First-principles data

According to HISS+SOC, the (11-20) surface of LiAuC2 in P-6m2 (16.9 Å film) (remark: doubtful: it includes the strain energy of another functional's geometry) has a surface energy σ of 0.3 J/m2.
At the HISS level, SrHN(001) in Cmcm (thickness t = 16.3 Å) (remark: doubtful: it includes the strain energy of another functional's geometry) shows a surface energy σ of 0.3 J/m2.
According to DFT (r2SCAN), NiHfGe2(100) in Pmn21 (thickness t = 5.8 Å) has a surface energy σ of 1.4 J/m2.
According to DFT (r2SCAN), AgMgSr2(110) in P4/mmm (thickness t = 8.3 Å) has a surface energy σ of 0.5 J/m2.
At the DFT (PBEsol) level, the (010) surface of In2AlAs3 in Imm2 (6.3 Å film) shows a surface energy σ of 0.6 J/m2.
According to r2SCAN+SOC, ZnPd4Sc2Y(11-20) in R-3m (thickness t = 6.8 Å) (remark: doubtful: it includes the strain energy of another functional's geometry) has a surface energy σ of 1.2 J/m2.
According to MACE-MPA-0+D3(BJ) (machine-learned potential), ordered GaP0.5Sb0.5(010) in Cm (thickness t = 6.1 Å) has a surface energy σ of 0.7 J/m2.
At the SevenNet-0 (machine-learned potential) level, the (110) surface of TiW8 in I4/mmm (20.1 Å film) shows a surface energy σ of 3.0 J/m2.
At the DFT-LDA level, Ni3PtCo(11-20) in R3m (thickness t = 3.9 Å) (remark: doubtful: it includes the strain energy of another functional's geometry) shows a surface energy σ of 3.1 J/m2.
According to PET-OMat-S (machine-learned potential), Rh5NbZr6(001) in Immm (thickness t = 13.7 Å) has a surface energy σ of 1.4 J/m2.
At the PET-OMAD-S (machine-learned potential) level, Cu2Ag5(100) in C2/m (thickness t = 14.2 Å) shows a surface energy σ of 1.3 J/m2.
According to PET-OMat-S (machine-learned potential), IrCuS2(11-20) in R-3m (thickness t = 3.6 Å) has a surface energy σ of 0.7 J/m2.
At the PET-OMat-S (machine-learned potential) level, Sn6CuAu3Pd2(10-10) in P-3m1 (thickness t = 10.9 Å) shows a surface energy σ of 0.6 J/m2.
At the DFT (PBEsol) level, the (110) surface of TiNb2C2 in C2/c (13.3 Å film) shows a surface energy σ of 3.4 J/m2.
According to BEEF-vdW, MoTaN2(11-20) in P-6m2 (thickness t = 5.7 Å) (remark: doubtful: it includes the strain energy of another functional's geometry) has a surface energy σ of 2.4 J/m2.
According to MACE-MPA-0 (machine-learned potential), the (010) surface of AgMnBr3 in C2/m (12.2 Å film) has a surface energy σ of 0.1 J/m2.